Calculated properties

| Formula | Case | Method | Remark | seg. energy (ref. like site at depth 3.5 Å, negative favors this site) [eV] |
|---|---|---|---|---|
| substitutional Nb on the Si site 3.1 Å below the Ni-terminated δ-Ni₂Si(100) surface | axes b < a < c | r2SCAN+rVV10 on rescaled rev-vdW-DF2 geometries | the same calculation in rev-vdW-DF2 missed its lab check on pure metals; reference state: metastable, as a structure with a displaced host atom lies lower | -0.06 |